| formula | space group | case | theory | result |
|---|---|---|---|---|
| intermetallic HfZr4Cu | P4/mmm, #123 | - | PET-OMAD-S (machine-learned potential) | bulk modulus 94 GPa |
| Ca6SSe5 | C2/m, #12 | - | DFT (r2SCAN) | hole mass (harmonic mean over directions) 0.445 m_e; highest zone-centre vibration of the computed cell 260.7 cm⁻¹ |
| NiGa2Se4 (nickel gallium selenide) | I-4, #82 | - | PET-OMat-S (machine-learned potential) | shear modulus (Hill average) 13.50 GPa; Young's modulus (Hill average) 35.67 GPa; elastic constant C11 42.61 GPa; elastic constant C12 26.33 GPa; elastic constant C13 28.43 GPa; elastic constant C33 49.42 GPa |
| CaHgZnS3 (calcium mercury zinc sulfide) | P3m1, #156 | - | DFT (r2SCAN) | hole mass (harmonic mean over directions) 0.535 m_e |
| 1T-vanadium diselenide | - | under biaxial strain of -1.6% in the (0001) plane | MN15-L | density of states within about 0.2 eV of the Fermi level 0.432 states/eV per atom; mean Fermi velocity 1.894 10⁵ m/s; spin polarisation near the Fermi level 80.79 %; largest spin moment on one atom 1.565 μB |
| intermetallic LiMg3La2Pd4 | C222, #21 | - | r2SCAN+SOC | volume 21.0 Å³ per atom |
| CaAl2Te4 (calcium aluminum telluride) | P4/nbm, #125 | - | DFT (r2SCAN) | hole mass (harmonic mean over directions) 0.512 m_e |
| ordered Hf0.5Zr0.5GeO4 | I-4m2, #119 | +3% (100) biaxial strain, out-of-plane dimension fixed | DFT (r2SCAN) | lowest optical phonon at the zone centre (negative if imaginary) 122.5 cm⁻¹; mean electronic relative permittivity 4.166; long-wavelength refractive index (mean over directions) 2.041 |
| BaSb2Al2O7 | R32, #155 | under uniaxial strain of +2.4% in the [11-20] direction | hybrid DFT (HSE06) | computed band gap 4.46 eV |
| Sr4GeSeI2 | P2/m, #10 | in the unit cell of Sr4GeTeI2 | hybrid DFT (HSE06) | computed band gap 0.76 eV |
| Na2HgSiS2Se2 | Fmm2, #42 | - | r2SCAN+SOC | volume 26.2 Å³ per atom |
| BaThF6 (barium thorium fluoride) | Fm-3m, #225 | - | DFT (PBEsol) | lowest optical phonon at the zone centre (negative if imaginary) 30.94 cm⁻¹; mean electronic relative permittivity 1.873; long-wavelength refractive index (mean over directions) 1.369; birefringence (extraordinary less ordinary index) 0.000 |
| TaNbAs2 | Imm2 | - | DFT (PBEsol) | bulk modulus 184 GPa |
| BaSr2S3 (barium strontium sulfide) | Immm, #71 | - | hybrid DFT (HSE06) | volume 30.9 Å³ per atom |
| Nb3CrC4 (niobium chromium carbide) | Pm-3m, #221 | under biaxial strain of +1% in the (001) plane | PET-OMat-S (machine-learned potential) | volume 11.1 Å³ per atom |
| BaHBrCl | Pm, #6 | under biaxial strain of -0.5% in the (001) plane | r2SCAN+D4 | volume 26.7 Å³ per atom |